Calculated properties

monoclinic Hf3NiGe3 (20-1) surface [C2/m] by BEEF-vdW, on RPBE's structures -> CO adsorption energy (BEEF-vdW) -1.48 eV
HoTaO4 [P2/c] by r2SCAN (remark: 4f moments left out) -> magnetic moment per atom 0.0 μ_B/atom
tetragonal Ga2SiS [I-42d] by r²SCAN+rVV10 -> magnetic moment per atom 0.0 μ_B/atom
monoclinic Rb2MoO4 [C2/m] by r2SCAN -> G-modulus 10 GPa, elastic modulus 27 GPa